DFT results

Crystal	Symmetry	Case	Method	Remark	Result
TiWNi2Si2	P2_1/m	(010) surface, 7.2 Å film	GAM	doubtful: it includes the strain energy of another functional's geometry	γ_surf 3.30 J m-2
AlGa5P2As4	C2/m	-	HSE	-	computed bandgap energy 0.00 eV
PtNiAl2	I-4m2	zinc-for-platinum substitution (ZnPt), 1 in 9	GGA-PBEsol	-	density of electronic states g(E) within roughly 0.4 eV on either side of the Fermi level 0.234 states/eV per atom
Mg6Ir2Ag	P-3m1	(11-20) surface, 9.1 Å film	r²SCAN	-	work function φ 3.96 eV
HfNi3Ge2	P6_3/mmc	-	HSE	-	computed bandgap energy 0.00 eV
CaAu2In	Fm-3m	mercury-for-gold substitution (HgAu), 1 in 16	r²SCAN	-	lattice parameter a 7.009 angstrom; average of the 8 shortest interatomic distances from the doping site 3.098 angstrom; volumetric strain based on volume per atom 0.982 %
SrInBi2	P4/mmm	neutral strontium on the indium site (SrIn), 32-atom cell, from the pure elements	MS-PBEl	doubtful: it includes the strain energy of another functional's geometry	formation energy -0.94 eV
Ag15InSn4	P4/mmm	neutral In-on-Ag antisite (site 3 of 6), 40-atom cell	GGA-PBEsol	-	density of electronic states g(E) within roughly 0.4 eV on either side of the Fermi level 0.312 states/eV per atom
Ni7Cu3	C2/m	(110) surface, 10.1 Å film	r²SCAN	-	work function φ 4.67 eV
La3Pd2NiSn3	P31m	-	HSE	-	density of electronic states g(E) within roughly 0.4 eV on either side of the Fermi level 0.267 states/eV per atom
AuAg	P-6m2	(11-20) surface, 8.6 Å film	GGA-PBEsol	-	density of electronic states g(E) within roughly 0.2 eV on either side of the Fermi level 0.368 states/eV per atom
Sr2LaAg6	P6/mmm	(10-10) surface, 14.2 Å film	r²SCAN	-	work function φ 3.18 eV
Sn2SiSe3S	Cm	-	HSE	-	computed bandgap energy 1.24 eV
Zn2HgS3	P1	-	PET-MAD-S 1.6+D3(BJ) (machine-learned potential)	-	bulk modulus B 66 GPa
isoferroplatinum (FePt3)	-	zirconium-for-iron substitution (ZrFe), 1 in 8	r²SCAN	not the ground state	density of electronic states g(E) within roughly 0.4 eV on either side of the Fermi level 0.724 states/eV per atom; spin polarization around the Fermi energy -28.94 %; cell spin magnetic moment 34.76 μ_B; maximum local spin moment 3.641 μ_B
V8Ru	I4/mmm	(110) surface, 18.8 Å film	HSE	-	work function φ 5.01 eV